DFT results

orthorhombic SiSe2 (Ibam), scheme: MBD, parts: chains | HSE06+MBD | binding energy of chains in HSE06+MBD: 85 meV/Å